At the PBE level, TaMo3N4 in No. 187 (remark: doubtful: it includes the strain energy of another functional's geometry) shows a formation energy of -0.57 eV/atom.
At the PBEsol level, PdCu2Sn in No. 187 shows a (ρλ)_ab of 8.055 10⁻¹⁶ Ω m² and a ρλ figure of merit for c-axis transport of 8.357 10⁻¹⁶ Ω m².
At the optB86b-vdW level, B2NAs in No. 115 ((001) biaxial strain, ε = -2%) shows a volume per atom of 9.3 Å3/atom.
At the PET-MAD-S 1.6 (machine-learned potential) level, TiNbTaAl5 in P4/mmm shows an isotropic shear modulus μ (Hill approximation) of 51.68 GPa, a Young's modulus E in the Hill approximation of 135.7 GPa, a second-order elastic constant C11 of 154.1 GPa, a second-order elastic constant C12 of 131.2 GPa, a second-order elastic constant C13 of 82.46 GPa and a second-order elastic constant C33 of 188.0 GPa.